Q: What does MACE-MPA-0 (machine-learned potential) give for a substitutional germanium impurity at the phosphorus site (site 4 of 4) in Ga6 In1 P7 in P1, no. 1 (substituted fraction x = 1/21)?
A: The substitution energy E_sub is 0.92 eV.

Q: What does DFT-PBEsol give for O1 Po1 Sr2 in P4/nmm, no. 129?
A: The formation energy from the elements is -2.16 eV atom⁻¹.

Task: estimate the hybrid DFT (HSE06) result for TaNb3Ir5 in Imm2.
Answer: calculated bandgap energy 0.00 eV

Q: What does r2SCAN+D3(BJ)-ATM give for a (010) slab of Ba3 P4 Zn2 in C2/m, no. 12 (6.5 Å thin film) (remark: doubtful: the gap is so narrow that the bands may be crossed or inverted)?
A: The calculated direct gap Eg,dir is 0.089 eV.

Task: estimate the DFT (r2SCAN) result for a neutral missing bismuth atom (8-fold site) in Bi4 Hf1 Ni4 Zr2 in Fmm2, no. 42 (33-atom simulation cell).
Answer: avg. 1NN radial relaxation around the defect (+ outward, − inward) -0.013 angstrom and largest displacement magnitude among host-lattice atoms 0.171 angstrom

Task: estimate the BEEF-vdW result for Co4 Cu2 Nb3 Ta3 in I4/mmm, no. 139.
Answer: calculated bandgap energy 0.00 eV

Q: What does DFT (r2SCAN) give for Al1 C6 Nb12 Si5 in P-62m, no. 189 (remark: doubtful: the average over energy may be far from the value at the Fermi level itself, and can even change the other way)?
A: The electronic density of states near the Fermi level (within about 0.4 eV) is 0.361 states/eV per atom.

Task: estimate the r2SCAN+rVV10 result for Fe3 Ir13 in Amm2, no. 38.
Answer: electronic density of states near the Fermi level (within about 0.4 eV) 0.872 states/eV per atom, spin polarization near EF 2.39 % and largest atomic spin magnetic moment 3.250 μB

Q: What does hybrid DFT (HSE06) give for a substitutional ruthenium impurity at the vanadium site in tetragonal VIr (substituted fraction x = 1/16)?
A: The substitution energy E_sub is -0.11 eV.

Q: What does DFT-PBEsol give for the (010) surface of NiWO4 in P2/c (16.9 Å film) (remark: not the ground state)?
A: The electron affinity χ is 6.80 eV.

Task: estimate the PET-OMat-S (machine-learned potential) result for Fe1 Hf2 V3 in P63/mmc, no. 194.
Answer: arithmetic mean of the Voigt and Reuss shear moduli 37.17 GPa, Young's modulus E in the Hill approximation 103.0 GPa, C11 194.0 GPa, C12 120.4 GPa, C13 124.4 GPa and C33 231.9 GPa

Task: estimate the DFT (r2SCAN) result for a neutral missing aluminum atom (site 1 of 3) in Al3 Ga3 N2 P4 in Pm, no. 6 (24-atom simulation cell).
Answer: largest displacement magnitude among host-lattice atoms 0.314 angstrom

Task: estimate the PET-MAD-S 1.6 (machine-learned potential) result for Ag1 Au7 Cd2 in Cm, no. 8.
Answer: atomic volume 18.1 Å³ per atom

Task: estimate the DFT (r2SCAN) result for a neutral interstitial carbon atom in Ir1 Mg6 in Cmcm, no. 63 (42-atom simulation cell).
Answer: largest displacement magnitude among host-lattice atoms 0.146 angstrom

Q: What does PET-MAD-S 1.6 (machine-learned potential) give for N5 Nb1 Ta3 in Cm, no. 8?
A: The bulk elastic modulus is 265 GPa.

Q: What does HSE12s give for a (110) slab of Cu4 Ga1 Y5 in P4/mmm, no. 123 (9.7 Å thin film)?
A: The vacuum work function is 3.31 eV.

Q: What does mBEEF give for a (101) slab of Fe1 Ta5 in P4/mmm, no. 123 (12.1 Å thin film) (remark: doubtful: it includes the strain energy of another functional's geometry)?
A: The surface energy is 2.74 J/m2.

Q: What does DFT (r2SCAN) give for a (001) slab of Al2 C1 Nb3 in P4132, no. 213 (3.5 Å thin film)?
A: The ⟨dNN⟩ is 2.278 angstrom, the slab thickness d between the centres of the outermost atoms is 2.592 angstrom and the shortest interatomic distance is 2.044 angstrom.

Task: estimate the DFT (LDA) result for C2 Ca1 N2 S2 in P-1, no. 2.
Answer: calculated max. energy gap near EF 3.382 eV and calculated electronic gap between occupied and empty levels 3.382 eV

Q: What does PET-OMat-S (machine-learned potential) give for SrRh5P2 in Immm?
A: The formation energy from the elements is -0.70 eV atom⁻¹.

Q: What does hybrid DFT (HSE06) give for a (010) slab of Ag2 Ga1 Sn1 Sr1 in Imm2, no. 44 (9.0 Å thin film)?
A: The vacuum work function is 3.57 eV.

Task: estimate the evGW@r2SCAN result for Br3 K2 Rb1 in P1, no. 1.
Answer: calculated bandgap energy 7.44 eV

Q: What does DFT (r2SCAN) give for Ag1 Au3 Bi4 Sr4 in P-43m, no. 215?
A: The atomic volume is 30.4 Å³ per atom.

Task: estimate the DFT-PBEsol result for a neutral missing ruthenium atom in Ga3 Ru1 Zr2 in P63/mmc, no. 194 (36-atom simulation cell, with respect to the elemental phases).
Answer: formation energy 2.38 eV